Simulation summary

Compound  Symmetry  System  Method  Remark  Isotropic component of the aluminum-27 hyperfine interaction [MHz]  ²⁷Al anisotropic hyperfine constant b (A∥ = a + 2b) [MHz]
theta-aluminum(III) oxide  C2/m, monoclinic  oxygen divacancy, charge -1, spin 1/2, on the O site with 3 Al at a mean 1.83 Å and the O site with 3 Al at a mean 1.79 Å, about C1 symmetry, nucleus: Al with 3 O at 1.80 to 1.91 Å, 2.97 Å from the atom with the most spin  DD-PBE0 on HSE06 geometries  the isotropic part lacks core polarization  169  10.8
wurtzite aluminium nitride  -  zirconium incorporated on the aluminum sublattice, charge 0, spin 1/2, about Cs symmetry, nucleus: Al with 4 N at 1.85 to 1.90 Å, 3.2 Å from the atom with the most spin, mean of 2 alike  DD-PBE0 on HSE06 geometries  the isotropic part lacks core polarization  17.9  1.30